Computed values

AuLa2Ca (R-3m) by r2SCAN meta-GGA → ρ 5.726 g/cc, avg. NN distance r_NN 3.296 angstrom, cell parameter a 4.056 angstrom, c 31.45 angstrom, Au-site bond length averaged over the 6 nearest neighbours 3.049 angstrom
ordered InAs0.2Sb0.8 (R3m) by DFT (PBEsol) → C33 82.66 GPa, C44 18.87 GPa, Poisson's ratio (Voigt–Reuss–Hill average) 0.297, Vickers hardness H_V from an empirical formula 3.178 GPa, longitudinal acoustic velocity (polycrystalline average) 3.587 km/s, transverse wave speed c_T in a polycrystalline solid 1.928 km/s
Zr2N2S (P-3m1), -2.4% uniaxial strain along [0001], other dimensions held by r2SCAN meta-GGA → avg. NN distance r_NN 2.266 angstrom, shortest Zr–X distance (X in the first shell) 2.135 angstrom, distance from zirconium to the furthest atom in its first coordination sphere 2.147 angstrom
InSnCu4 (F-43m) by MACE-MPA-0 (machine-learned potential) → longitudinal acoustic velocity (polycrystalline average) 3.758 km/s, transverse wave speed c_T in a polycrystalline solid 1.811 km/s, Debye temperature from elastic constants 242.3 K
wurtzite gallium antimonide (P6_3mc) by r2SCAN meta-GGA → average volume per atom 29 A^3/atom
ZnNa2GeS3Te (Cm) by r2SCAN meta-GGA → electron band mass 0.27 m0
SnTe (tin telluride) (R-3m), biaxially strained by +1.5% in the (0001) plane by rVV10 (remark: without LO-TO splitting) → maximum zone-center phonon frequency (no LO-TO splitting) 150 1/cm
Bi2SnCd (I-42d) by HSE06 hybrid DFT → E_form 0.0 eV/atom
Mn2N (P63/mmc) by vdW-DF → electronic DOS in a window of about ±0.2 eV centered on the Fermi energy 0.985 states/eV per atom
Al3NP2 (P3m1) by HSE06 hybrid DFT → average volume per atom 17 A^3/atom
PdAuSrSi2 (I-4m2) by TM → E_form -0.6 eV/atom
Cu3InC (Pm-3m) by WC → electronic DOS in a window of about ±0.2 eV centered on the Fermi energy 0.327 states/eV per atom
LaY2Cu3O6 (C2/m) by r2SCAN meta-GGA (remark: doubtful) → hole conductivity effective mass (directional harmonic mean) 2.498 m0
PbCdF6 (R-3) by DFT-LDA (remark: doubtful: it includes the strain energy of another functional's geometry) → E_form -2.2 eV/atom
AgNb5 (Cmmm), [100] axis strained by +3%, remaining dimensions unchanged by MACE-MPA-0 (machine-learned potential) → frequency of the lowest Γ-point optical mode (negative values denote imaginary frequencies) 70.56 1/cm
ordered Mg0.5Cd0.25Hg0.25Te (P3m1) by r2SCAN meta-GGA → E_form -0.7 eV/atom
Hf3TiC4 (P4/mmm) by HSE06 hybrid DFT → E_form -1.0 eV/atom
ordered KNa0.75Li0.25S0.5Se0.5 (Fmm2) by DFT (PBEsol) → mean electronic dielectric constant ε_∞ 3.808, mean long-wavelength refractive index 1.951
Cu2ZnSiS4 (Pmn21), +2.25% uniaxial strain along [001], other dimensions held by RS-DDH → calculated lowest direct band-gap energy E_dir 2.568 eV [expt.: unstrained Cu2ZnSiS4 (wurtz-stannite, Pmn21): smallest direct gap 3.32 eV (300 K)]
ZnSiSb2 (I-42d) by DFT (PBEsol) → C13 42.29 GPa, C33 85.33 GPa, C44 41.52 GPa, Poisson's ratio (Voigt–Reuss–Hill average) 0.262, longitudinal acoustic velocity (polycrystalline average) 4.388 km/s, transverse wave speed c_T in a polycrystalline solid 2.492 km/s
AlGa3BAs5 (R3m) by TASK → hole conductivity effective mass (directional harmonic mean) 0.172 m0
Be2Sn2PAs3 (C2), +3% biaxial strain in the (001) plane by HSE06 hybrid DFT → cell parameter a 12.82 angstrom, b-axis lattice constant 5.716 angstrom, c 5.468 angstrom, ρ 4.744 g/cc, avg. NN distance r_NN 2.340 angstrom, shortest Be–X distance (X in the first shell) 2.242 angstrom
AlGaO3 (R3c) by HSE06 hybrid DFT → average volume per atom 9 A^3/atom
AlTlPAs (R3m) by SG4 (remark: without LO-TO splitting) → maximum zone-center phonon frequency (no LO-TO splitting) 412 1/cm
SnGa2ZnN4 (Pmm2) by PET-OMAD-S (machine-learned potential) → average volume per atom 12 A^3/atom
PbBi2CdO6 (R3) by WC → hole conductivity effective mass (directional harmonic mean) 2.821 m0
ordered Ge0.5SiSn0.5PbC2 (P1), under uniaxial strain of -0.5% in the [001] direction by PET-MAD-S 1.6 (machine-learned potential) → ΔE vs. the undeformed cell 0.245 meV/atom, uniaxial stress σ (positive in tension) -0.971 GPa
ordered Mg0.25Zn0.75Se0.5Te0.5 (P3m1) by PET-MAD-S 1.6 (machine-learned potential) (remark: without LO-TO splitting) → maximum zone-center phonon frequency (no LO-TO splitting) 323 1/cm
Al2BNP2 (Cm) by MACE-MPA-0 (machine-learned potential) → incompressibility 100 GPa
ordered Sr0.5Ca1.5CdO3 (C2) by r2SCAN meta-GGA → E_form -2.5 eV/atom
InBa3O (Pm-3m) by SevenNet-0 (machine-learned potential) → VRH shear modulus G 15.16 GPa, Hill-averaged Young's modulus 40.61 GPa, C11 61.74 GPa, C12 32.19 GPa, C44 15.43 GPa, Poisson's ratio (Voigt–Reuss–Hill average) 0.339
ordered VMo0.75W0.25 (Fmmm) by r2SCAN meta-GGA → electronic DOS in a window of about ±0.2 eV centered on the Fermi energy 0.903 states/eV per atom